r2SCAN + SOC + Boltzmann transport with a constant mean free path gives La₅RuPb₃ [P6₃/mcm, no. 193] (after r2SCAN structural relaxation) (remark: the same calculation in r2SCAN missed its lab check; the mean Hall coefficient's sign depends on the scattering that is assumed; so anisotropic that a polycrystal's value can lie far from the mean) a low-field ordinary Hall constant at 295 K for a field applied along the a direction (positive if hole-like) of -1.32 ×10⁻¹⁰ m³/C, a low-field ordinary R_H (295 K, H ∥ c) of -14.3 ×10⁻¹⁰ m³/C and a direction-averaged initial slope dρ_H/dB of the ordinary Hall resistivity at 295 K (negative if electron-like) of -5.66 ×10⁻¹⁰ m³/C.
HSE06 + Boltzmann transport with a constant mean free path predicts that Hf₂CoP [P2₁/m, no. 11] (r²SCAN geometry, b < a < c setting) (remark: the same calculation in r2SCAN missed its lab check) has a direction-averaged initial slope dρ_H/dB of the ordinary Hall resistivity at 295 K (negative if electron-like) of 0.471 ×10⁻¹⁰ m³/C.
r2SCAN + Boltzmann transport with a constant relaxation time predicts that YZnGa [P6₃/mmc, no. 194] (after r2SCAN structural relaxation) (remark: this method missed its lab check on Hall coefficients for a constant mean free path; a component's sign depends on the scattering that is assumed) has a low-field ordinary Hall constant at 295 K for a field applied along the a direction (positive if hole-like) of 2.44 ×10⁻¹⁰ m³/C, a low-field ordinary R_H (295 K, H ∥ c) of 3.87 ×10⁻¹⁰ m³/C and a direction-averaged initial slope dρ_H/dB of the ordinary Hall resistivity at 295 K (negative if electron-like) of 2.92 ×10⁻¹⁰ m³/C.
PBEsol + Boltzmann transport with a constant relaxation time gives NaAg₂ [Fd3̄m, no. 227] (after r2SCAN structural relaxation) (remark: the same calculation in r2SCAN missed its lab check on Hall coefficients for a constant mean free path) a low-field Hall coefficient R_0 at T = 295 K of -1.23 ×10⁻¹⁰ m³/C.
r2SCAN + SOC + Boltzmann transport with a constant mean free path predicts that Zr₂Sb [I4/mmm, no. 139] (after r2SCAN structural relaxation) (remark: the same calculation in r2SCAN missed its lab check; so anisotropic that a polycrystal's value can lie far from the mean) has a low-field ordinary Hall constant at 295 K for a field applied along the a direction (positive if hole-like) of 4.68 ×10⁻¹⁰ m³/C, a low-field ordinary R_H (295 K, H ∥ c) of 0.421 ×10⁻¹⁰ m³/C and a direction-averaged initial slope dρ_H/dB of the ordinary Hall resistivity at 295 K (negative if electron-like) of 3.26 ×10⁻¹⁰ m³/C.
PBEsol + Boltzmann transport with a constant relaxation time predicts that Zr₅Pd₉P₇ [Amm2, no. 38] (r²SCAN geometry, a < c < b setting) (remark: the same calculation in r2SCAN missed its lab check on Hall coefficients for a constant mean free path; a component's sign depends on the scattering that is assumed) has a low-field ordinary Hall constant at 295 K for a field applied along the a direction (positive if hole-like) of -3.74 ×10⁻¹⁰ m³/C, an initial slope dρ_H/dB of the ordinary Hall resistivity for B ∥ b at 295 K (negative if electron-like) of -5.89 ×10⁻¹⁰ m³/C, a low-field ordinary R_H (295 K, H ∥ c) of 52.8 ×10⁻¹⁰ m³/C and a direction-averaged initial slope dρ_H/dB of the ordinary Hall resistivity at 295 K (negative if electron-like) of 14.4 ×10⁻¹⁰ m³/C.
r2SCAN + Boltzmann transport with a constant relaxation time gives YRh2Ge2 [I4/mmm] (r2SCAN structure) (remark: this method missed its lab check on Hall coefficients for a constant mean free path; a component's sign depends on the scattering that is assumed) a low-field ordinary Hall constant at 295 K for a field applied along the a direction (positive if hole-like) of 7.62 ×10⁻¹⁰ m³/C, a low-field ordinary R_H (295 K, H ∥ c) of 7.67 ×10⁻¹⁰ m³/C and a direction-averaged initial slope dρ_H/dB of the ordinary Hall resistivity at 295 K (negative if electron-like) of 7.64 ×10⁻¹⁰ m³/C.
r2SCAN + SOC + Boltzmann transport with a constant mean free path gives rock-salt LaTe [Fm-3m] (r2SCAN structure) (remark: the same calculation in r2SCAN missed its lab check; without dispersion, so weakly bound layers or chains may lie too far apart) a low-field Hall coefficient R_0 at T = 295 K of -3.13 ×10⁻¹⁰ m³/C.
LAK + Boltzmann transport with a constant relaxation time gives PdGa [P213] (r2SCAN structure) (remark: the same calculation in r2SCAN missed its lab check on Hall coefficients for a constant mean free path) a low-field Hall coefficient R_0 at T = 295 K of 2.86 ×10⁻¹⁰ m³/C.
HSE06 + Boltzmann transport with a constant mean free path predicts that LiAuSn [P6₃/mmc, no. 194] (after r2SCAN structural relaxation) (remark: the same calculation in r2SCAN missed its lab check) has a low-field ordinary Hall constant at 295 K for a field applied along the a direction (positive if hole-like) of 0.970 ×10⁻¹⁰ m³/C, a low-field ordinary R_H (295 K, H ∥ c) of 4.38 ×10⁻¹⁰ m³/C and a direction-averaged initial slope dρ_H/dB of the ordinary Hall resistivity at 295 K (negative if electron-like) of 2.11 ×10⁻¹⁰ m³/C.
HSE06 + Boltzmann transport with a constant relaxation time predicts that Ca₅Pd₆Ge₆ [Im3̄m, no. 229] (after r2SCAN structural relaxation) (remark: the same calculation in r2SCAN missed its lab check on Hall coefficients for a constant mean free path; the mean Hall coefficient's sign depends on the scattering that is assumed) has a low-field Hall coefficient R_0 at T = 295 K of 0.200 ×10⁻¹⁰ m³/C.
r2SCAN + Boltzmann transport with a constant mean free path gives PdAsS [P2₁3, no. 198] (after r2SCAN structural relaxation) (remark: this method missed its lab check; the mean Hall coefficient's sign depends on the scattering that is assumed) a low-field Hall coefficient R_0 at T = 295 K of 5.04 ×10⁻¹⁰ m³/C.
LAK + Boltzmann transport with a constant relaxation time predicts that L21 ScCu₂Ga (after r2SCAN structural relaxation) (remark: the same calculation in r2SCAN missed its lab check on Hall coefficients for a constant mean free path) has a low-field Hall coefficient R_0 at T = 295 K of 0.100 ×10⁻¹⁰ m³/C.
HSE06 + Boltzmann transport with a constant mean free path gives vasilite (Pd₁₆S₇) (after r2SCAN structural relaxation) (remark: the same calculation in r2SCAN missed its lab check) a low-field Hall coefficient R_0 at T = 295 K of 2.65 ×10⁻¹⁰ m³/C.
LAK + Boltzmann transport with a constant mean free path gives Rh₃Se₈ [R3̄, no. 148] (after r2SCAN structural relaxation) (remark: the same calculation in r2SCAN missed its lab check; so anisotropic that a polycrystal's value can lie far from the mean) a low-field ordinary Hall constant at 295 K for a field applied along the a direction (positive if hole-like) of -17.0 ×10⁻¹⁰ m³/C, a low-field ordinary R_H (295 K, H ∥ c) of -12.6 ×10⁻¹⁰ m³/C and a direction-averaged initial slope dρ_H/dB of the ordinary Hall resistivity at 295 K (negative if electron-like) of -15.5 ×10⁻¹⁰ m³/C.
PBEsol + Boltzmann transport with electron-phonon scattering predicts that MgAg₂Zn [Fm3̄m, no. 225] (remark: the same calculation in r2SCAN missed its lab check on Hall coefficients for a constant mean free path) has a low-field Hall coefficient R_0 at T = 295 K of 0.283 ×10⁻¹⁰ m³/C and a Hall mobility limited by electron-phonon scattering at T = 295 K of 6.0 cm2/V·s.
r2SCAN + Boltzmann transport with a constant mean free path predicts that ThCr2Si2-type SrCo₂Si₂ (after r2SCAN structural relaxation) (remark: this method missed its lab check; the mean Hall coefficient's sign depends on the scattering that is assumed; the bands' parts of the mean Hall coefficient nearly cancel, so unequal scattering could change even its sign) has a low-field ordinary Hall constant at 295 K for a field applied along the a direction (positive if hole-like) of 3.14 ×10⁻¹⁰ m³/C, a low-field ordinary R_H (295 K, H ∥ c) of -8.03 ×10⁻¹⁰ m³/C and a direction-averaged initial slope dρ_H/dB of the ordinary Hall resistivity at 295 K (negative if electron-like) of -0.584 ×10⁻¹⁰ m³/C.
LAK + Boltzmann transport with a constant relaxation time gives CaPd₃O₄ [Pm3̄n, no. 223] (after r2SCAN structural relaxation) (remark: the same calculation in r2SCAN missed its lab check on Hall coefficients for a constant mean free path; it has a gap, or nearly one, in some functional, so may be no metal) a low-field Hall coefficient R_0 at T = 295 K of 39.6 ×10⁻¹⁰ m³/C.
HSE06 + Boltzmann transport with a constant mean free path predicts that Li₂AgPb [F4̄3m, no. 216] (after r2SCAN structural relaxation) (remark: the same calculation in r2SCAN missed its lab check) has a low-field Hall coefficient R_0 at T = 295 K of 2.38 ×10⁻¹⁰ m³/C.